Computed values

| formula | space group | system | method | cell volume per atom [Å³/atom] |
|---|---|---|---|---|
| rhombohedral Mn23Be6 | R3m | - | r2SCAN | 12.7 |
| rhombohedral Mg2ZrO3 | R-3 | - | r2SCAN | 10.9 |
| tetragonal Li2Ni5MnO8 | P4122 | - | r2SCAN+U | 8.9 |
| trigonal SnMo3SiN5 | P-3 | nonmagnetic calculation | r2SCAN+rVV10 | 11.8 |